First-principles data

* amorphous InGaZnO4, O atom (bonded to 1 In and 3 Zn at 1.96 to 2.09 Å), defect-free, quenched sample 5: r²SCAN with semicore states (remark: such values missed their lab check; a learned potential made the glass) C_Q(¹⁷O) -2.41 MHz
* non-crystalline In–Ga–Zn oxide with [In]:[Ga]:[Zn] = 3:1:2, O atom (bonded to 2 In and 2 Zn; 2.61 Å from the defect) at interstitial H (charge -1; as H on metal; nearest metals Zn at 1.7 Å, In at 2.0 Å, Ga at 2.9 Å, Zn at 2.9 Å and Zn at 3.2 Å): DFT-r2SCAN (remark: such values missed their lab check; a learned potential made the glass; usually not the lowest form at this charge) C_Q(¹⁷O) -1.12 MHz, quadrupolar asymmetry parameter ηQ 0.54